r²SCAN run on Cm2WN4 [Fddd] finished: shortest W–N distance = 1.87 Å, shortest Cm–N bond length = 2.39 Å
r2SCAN+rVV10 run on C10H11Br2CuNO5S [P-1] finished: N 2p orbital occupancy per atom = 3.5, occupied N 2p band centre relative to the VBM = -5.18 eV, H 1s orbital occupancy per atom = 0.6, occupied H 1s band centre relative to the VBM = -5.95 eV, Cu 3d orbital occupancy per atom = 9.2, occupied Cu 3d band centre relative to the VBM = -2.54 eV
r²SCAN run on Sr4F9 [I4/mmm] finished: net spin moment = 0.1 Bohr magnetons per atom
r²SCAN run on SnNbTiB [P-6m2] finished: interband ε2 averaged over 800–2500 nm = 31
r2SCAN+U run on NpU2K3O9 [P-3m1] finished: K 3p orbital occupancy per atom = 6.0, occupied K 3p band centre relative to the VBM = -12.92 eV, U 6d orbital occupancy per atom = 1.6, occupied U 6d band centre relative to the VBM = -3.86 eV, U 5f orbital occupancy per atom = 2.6, occupied U 5f band centre relative to the VBM = -1.62 eV
r²SCAN run on Al12Ni7Y2 [P-6] finished: absorption cross section per particle volume (C_abs/V) for a small sphere immersed in water, 400 to 700 nm = 14 μm²/μm³, absorption cross section per particle volume (C_abs/V) for a small sphere immersed in water, 700 to 1350 nm = 5.6 μm²/μm³
r2SCAN+rVV10 run on NpY2Rb3Te6 [C2/m] finished: hole effective mass mh* at 4° from [100] = 0.50 mₑ, hole effective mass along b = 0.96 mₑ, hole effective mass at 4° from the normal to the ab plane = 3.4 mₑ
r²SCAN run on Y3Ge2Se [Immm] finished: perceptual lightness L* = 64, redness (a*) = 3, CIELAB yellow-blue coordinate b* = 3, CIELAB chroma C* = 4
r2SCAN shifted to the HSE06 gap run on NaLi3(NO3)4 [R32] finished: long-wavelength refractive index = 1.64, ε∞ = 2.68, n at 589 nm = 1.66, birefringence Δn at long wavelengths = 0.343, Δn at 589 nm = 0.367, Abbe number Vd = 38
r2SCAN+rVV10 run on PuLiRbS3 [Cmcm] finished: NV (300 K) = 1.6e+20 per cm³, energy separation to the next valence band of the same spin = 0.00 eV, E_VBM − E_VBM(opposite spin) = 0.67 eV
r²SCAN run on Y2BaF8 [P4/mmm] finished: energy separation ΔE to the next valence band = 0.20 eV
r2SCAN+rVV10 run on HoDyK2Se4 [P2/m] finished: shortest Ho–Se distance = 2.86 Å, shortest Dy–Se distance = 2.87 Å, shortest K–Se distance = 3.26 Å
r²SCAN run on MnCrVSe4 [Cm] finished: volume per atom = 20 Å3/atom
r²SCAN run on Sc4PdPt3 [P4/mmm] finished: density of states at the Fermi energy including spin-orbit interaction = 0.55 per eV per atom
r2SCAN+rVV10 run on (H3O)Br·H2O [P2_1/c] finished: EFG Vzz (Br) = 5.66 ×10²¹ V/m², asymmetry parameter η of the Br EFG tensor = 0.52, absolute value of eQV_zz/h at the bromine nucleus = 42.2 MHz, frequency of the uppermost Br NQR line = 22.0 MHz
r²SCAN run on Ir4Ge5 [P-4c2] finished: hole effective mass in the ab plane = 0.70 mₑ, mh* (∥ c) = 0.15 mₑ
HSE run on AgCa5Cl12 [C2/m] finished: highest Ag on-site moment magnitude within atom-centered spheres = 0.43 Bohr magnetons, highest Cl on-site moment magnitude within atom-centered spheres = 0.12 Bohr magnetons
r²SCAN run on Rh2GaB2 [I4/mmm] finished: (ρλ)_max (worst transport axis) = 38.1 ×10⁻¹⁶ Ω m²
r²SCAN run on Fe [Cmcm] finished: spontaneous magnetization = 2.67 T, spin polarization at the Fermi level = -65 % [experiment: Fe (α, Im-3m): saturation magnetisation 2.15 T (298 K)]
r2SCAN+U run on PuPdCsCl6 [P312] finished: energy above the hull (EAH) = 55 meV/atom, ρ = 3.65 g cm⁻³
r²SCAN run on Ti4SbAs2P [P-3m1] finished: calculated band gap = 0.0 eV
r²SCAN run on Y2Mg3Cu4 [C2/m] finished: reflectivity at 450 nm = 54 %, reflectivity at 550 nm = 62 %, reflectivity at 633 nm = 67 %, reflectivity at 650 nm = 68 %
HSE run on C18H8F6N2 [P2_1/c] finished: calculated minimum vertical gap between the valence and conduction bands = 3.06 eV, calculated band gap in the presence of spin-orbit coupling = 3.06 eV
r²SCAN run on Fe3Al2Ge [P63/mmc] finished: unscreened plasma frequency = 2.22 eV, Fermi velocity vF (rms) = 2.80 ×10⁵ m/s, ρλ = 29.5 ×10⁻¹⁶ Ω m², smallest intraband plasma frequency = 2.19 eV, largest principal plasma frequency = 2.28 eV, ρλ product along the best axis = 27.8 ×10⁻¹⁶ Ω m²